DFT results

Formula  Space group  System  Functional  Remark  Result
intermediate in the aqueous cleavage of the Ge-H bond of GeH(GeH3)F-H (a cluster model of germanium) by water  -  3 further explicit waters, in pure water, associative path; at this point: adduct  ωB97M-V/SMD//B3LYP-D4  -  Wiberg bond order between the central Ge and the leaving H 0.94; central Ge atomic charge (IAO) 0.71 e; partial charge on the leaving hydrogen from intrinsic atomic orbital analysis -0.09 e; Wiberg bond index (WBI) for the new Ge-O bond 0.20
substrate-free Hf0.5Zr0.5O2 film with a thickness of 4 cation layers, cut parallel to the (101) plane of the polar Pca21 crystal  -  polar axis c, Hf and Zr in alternate planes, with 3 H2O taken up on each face and 1 × (H⁺ taken off on the positive face and H⁺ added on the negative face) per 37 Å² cell  r2SCAN+rVV10  not checked against measurements; sensitive to the arrangement of H; the k-mesh can miss a band edge  bulk-referenced electron affinity (positive polarization face) 2.30 eV; electron affinity from the bulk CBM at the negative polar surface 1.17 eV
β-carborundum  -  carbon–silicon divacancy, 3C polytype, charge +1, spin 3/2, about C3v symmetry, nucleus: Si with 4 C at 1.88 to 1.89 Å, 4.61 Å from the atom with the most spin, mean of 6 alike  HSE06 hybrid DFT  a state with opposed spins is lower; not HSE06's ground state; the isotropic part lacks core polarization  A_iso(²⁹Si) -2.09 MHz; anisotropic ²⁹Si hyperfine constant b (A∥ = a + 2b) -0.44 MHz
gas-phase ion-pair formation e⁻ + GeMe → Ge⁺ + CH3⁻ + e⁻  -  -  PBE0-D3(BJ)//ωB97X-D3(BJ)  not checked against measurements  thermochemical threshold Eth(0 K) 10.49 eV
amorphous Ga-Zn oxide (Ga:Zn = 2:1)  -  O atom (bonded to 3 Ga; to 3 Ga and 1 Zn without the defect; 2.99 Å from the defect) at interstitial H (charge -1; as a hydroxyl; nearest metals Zn at 2.4 Å, Zn at 2.5 Å, Zn at 2.6 Å, Zn at 2.8 Å and Ga at 2.8 Å)  r2SCAN meta-GGA  not checked against measurements; a learned potential made the glass; metals trap two of the electrons, and in HSE06 such forms are almost never as stable as charge +1; includes a lasting rearrangement of the glass; without the cell's charged background, about 0.2 eV higher per unit of positive charge; with the core hole its sign may differ  initial-state chemical shift of the O 1s binding energy from its mean in the defect-free film -0.75 eV; initial-state O 1s core-level binding energy shift relative to the same atom in the defect-free structure -0.27 eV
AlHBr2 adsorbed on Al-terminated γ-TiAl(110)  -  -  r2SCAN+rVV10//rev-vdW-DF2  the same calculation in rev-vdW-DF2 missed its lab check; the slab's lower magnetic state isn't used  surface binding energy of the adsorbate, Eb (negative if bound) -2.32 eV; formation energy, ΔE_form, using solid Al, HBr gas and H2 gas as references -3.99 eV
H⁺ bound to O at the 180° (100) domain wall in orthorhombic Pca2_1 ZrO2  -  with the tetragonal pattern reversed and the polar layers in register, charge +1, defect at (0.25, 0.75, 0.25) of the non-polar parent's cell, 3-fold O site, one defect per 51 Å² of wall, wall moving with oxygen crossing the cation plane  r2SCAN+rVV10  not checked against measurements  energy barrier for moving the defect-free domain wall over the same wall area 0.077 eV
α-cristobalite SiO2(101) slab with single (Q3) silanols at a coverage of 4.9 nm⁻²  -  Hf atom (in Cl3H2HfO3Ti; bonded to 3 O, and to 2 O of the surface) of the adsorbed product of the step Hf-O-H* + TiCl4 → Hf-O-TiCl3* + HCl (earlier: HfCl4 binds at O-H and loses Cl as HCl, then H2O replaces the grafted group's Cl with OH, releasing HCl (three times)), coverage 0.61 per nm²  HSE06 ΔSCF on r2SCAN+rVV10 geometries  its lab check passed, but had no case like this; its calibration, in a metal, may not carry over; the product may have lower forms; less sure for a transition metal in a compound  Hf 4f7/2 binding energy (referenced to the vacuum level of the adsorbate-free surface, calibrated to one measured line) 23.20 eV
reaction Mo((CH3)3CN)Cl* → Mo((CH3)3CN)* + Cl* on Mo(110)  -  -  harmonic transition-state theory on rev-vdW-DF2  this method missed its lab check on barriers; a bond is so stretched that an adsorbate may be little more than its pieces; a ligand is bound by another atom than usual  log10(k_rev/s⁻¹) at 300 °C, per site at unit coverages 7.7
monoclinic ZrO2  P21/c  Al on Zr's site next to a vacancy of O, charge +1, on the O site with 3 Zr at 2.05 to 2.16 Å, atom: Al with 5 O at 1.82 to 2.02 Å, part of the defect  r2SCAN ΔSCF  such values missed their lab check, which had only other elements  Al 2p binding energy minus that of aluminum substituting for zirconium in charge state -1 0.33 eV; initial-state Al 2p binding-energy shift with respect to the Al_Zr defect with charge -1 0.31 eV; final-state component of the Al 2p CLS (vs. Al_Zr with q = -1) 0.02 eV
surface reaction CNC(CH3)NC* + O* ⟶ CNC(CH2)NC* + OH* on the Co(0001) slab  -  -  rev-vdW-DF2  -  length of the breaking C-H bond in the transition state 1.50 Å; H–O distance in the transition state, forming bond 1.18 Å; ν_imag of the transition state (magnitude, slab frozen) 1313 cm-1; q_Bader(ads) at the TS -1.81 e; ZPVE correction to the forward barrier height -0.15 eV
gas-phase reaction CH3CH2SH + cyclo[OSiH2OSiH2] → CH3CH2SSiH2OSiH2OH  -  second reactant: a molecular model of a siloxane ring of two Si; surface modeled: silica  transition-state theory with Eckart tunneling on CCSD(T)//ωB97X-D3(BJ)  not checked against measurements  log10(k∞/cm³ molecule⁻¹ s⁻¹) at 100 °C -26.8; log10(k∞/cm³ molecule⁻¹ s⁻¹) at 200 °C -24.2; log10(k∞/cm³ molecule⁻¹ s⁻¹) at 300 °C -22.5; log10(k∞/cm³ molecule⁻¹ s⁻¹) at 400 °C -21.3
wurtzite aluminium nitride  -  substitutional Ru on the Al site, in its lowest form at each charge  HSE06 hybrid DFT  not checked against measurements  change in defect formation energy at -1.5% volumetric strain under hydrostatic deformation, charge state 0 86 meV; change in defect formation energy at +1.5% volumetric strain under hydrostatic deformation, charge state 0 -85 meV; formation energy at -2% (001) biaxial strain relative to the unstrained crystal, q = 0 353 meV; formation energy at +2% (001) biaxial strain relative to the unstrained crystal, q = 0 -350 meV; change in defect formation energy at -1% strain under uniaxial stress along [100] for charge state 0, most favorable orientation 24 meV; change in defect formation energy at +1% strain under uniaxial stress along [100] for charge state 0, most favorable orientation -102 meV
Sc + Nb system (two neutral atoms in free space)  -  lowest electronic state found, spin-unrestricted  scalar-relativistic r2SCAN  spin-contaminated, so the true ground state's may differ  net number of unpaired spins at a separation of 1.8 Å 0.00
Ti + Cu system (two neutral atoms in free space)  -  lowest electronic state found  scalar-relativistic r2SCAN  -  energy difference ΔE between the second-lowest and lowest electronic configurations found at a separation of 1.4 Å 0.30 eV; energy difference ΔE between the second-lowest and lowest electronic configurations found at a separation of 1.5 Å 0.20 eV; energy difference ΔE between the second-lowest and lowest electronic configurations found at a separation of 1.6 Å 0.07 eV; energy difference ΔE between the second-lowest and lowest electronic configurations found at a separation of 1.8 Å 0.02 eV; energy difference ΔE between the second-lowest and lowest electronic configurations found at a separation of 2 Å 0.01 eV
aqueous conversion of [In(C3H5NO2S)(H2O)4]⁺ (distorted octahedral, singlet, ligand bound by 1 amine N and 1 thiol S) to [In(C3H5NO2S)(H2O)5]⁺ (pentagonal bipyramidal, singlet, ligand bound by 1 amine N and 1 thiol S)  -  balanced by liquid water; ligand, in any protonation state: L-cysteinate  r2SCAN-D4/SMD//B3LYP-D4 with no outer waters  not checked against measurements  standard Gibbs energy difference (products − reactants) at 25 °C 22.9 kJ/mol
amorphous-phase InGaZnO4  -  Ga atom (bonded to 4 O; 3.18 Å from the defect) at interstitial H (charge -1; as H on metal; nearest metals Ga at 1.7 Å, Zn at 1.8 Å, Ga at 2.9 Å, Zn at 2.9 Å and Ga at 3.2 Å)  r2SCAN meta-GGA  not checked against measurements; a learned potential made the glass; usually not the lowest form at this charge; without the cell's charged background, about 0.2 eV higher per unit of positive charge; with the core hole its sign may differ  initial-state chemical shift of the Ga 1s binding energy from its mean in the defect-free film 0.00 eV; initial-state Ga 1s core-level binding energy shift relative to the same atom in the defect-free structure -0.06 eV
Mg/Hf co-substituted wurtzite AlN with cation-site fractions of 16.7% Mg and 16.7% Hf  -  (0001) film at -1% biaxial strain, one quasi-random Al32Mg8Hf8N48 cell, single domain  DFT-LDA  not checked against measurements  piezoelectric coefficient e33 2.24 C m⁻²; piezoelectric coefficient e31 -0.74 C m⁻²; piezoelectric coefficient e15 -0.40 C m⁻²; e31,eff of a substrate-clamped thin film -1.92 C m⁻²
an isolated pair of neutral Fe and Tc atoms  -  lowest electronic state found, relative to the separate atoms  scalar-relativistic ωB97M-V  not checked against measurements  two-body interaction energy at 2 Å separation -0.279 eV
CHCHCHCCH adsorbed on the Ru(10-11) surface  -  -  RPBE//rev-vdW-DF2  the same calculation in rev-vdW-DF2 missed its lab check  formation energy with CH4(g) and H2(g) as reference states 5.49 eV
AlP (aluminum monophosphide)  F-43m  In substituting for Al at an intrinsic stacking fault (ISF) on (111), charge 0  r2SCAN (VASP)  not checked against measurements  E_seg at the site nearest the fault plane, negative for binding -0.017 eV; minimum segregation energy among sites near the fault, negative if attractive -0.019 eV
beta-Si3N4  P63/m  P on Si's site, charge 0, spin 1/2, about C1 symmetry, nucleus: N with 1 P at 1.67 Å and 2 Si at 1.74 to 1.76 Å, 1.67 Å from the atom with the most spin  PBEsol on HSE06 geometries  this charge is never the stable one  isotropic ¹⁴N hfcc 59.0 MHz; axial part b of the ¹⁴N hyperfine interaction (A∥ = a_iso + 2b) 3.14 MHz; CQ(¹⁴N) -2.35 MHz; integrated spin magnetization in the atom's Voronoi volume 0.091 electrons
Ir grown on Ir(111) by thermal ALD from consecutive (EtCp)Ir(CO)2, NH3 and H2 pulses  -  doses: 10 Pa for 2 s then 100 Pa for 10 s then 100 Pa for 10 s, with 5 s purges  a mean-field microkinetic model on RPBE//rev-vdW-DF2 (worse than guessing on published processes)  this model missed its lab check; the precursor already loosens a ligand as it lands; the model has no sink for the precursor's carbon, so any that stays limits growth; unlimited, CVD-like growth from an endless supply of gas, with solid C favoured  net Ir deposition per ALD cycle at 300 °C 0.17 atoms/nm²; net Ir deposition per ALD cycle at 400 °C 5.2 atoms/nm²
freestanding polar orthorhombic (Pmn2_1) HfO2 (011) slab with 5 cation layers  -  indexed on a 3.4 × 5.1 × 3.8 Å cell, with 2 H2O taken up on each face per 43 Å² cell, faces named by its polarization as cut  one-shot HSE06 on r2SCAN+rVV10 orbitals and geometries  not checked against measurements; the film left that phase as it relaxed, and what it became depends on the search; sensitive to the arrangement of H; the k-mesh can miss a band edge  ionisation energy EI on the P+ side 7.05 eV; E_vac − E_VBM at the negative polar surface 6.66 eV; electron affinity (EA) on the face with positive polarisation charge 1.18 eV; χ (P⁻ surface) 0.78 eV; computed bandgap (counting any surface states) 5.9 eV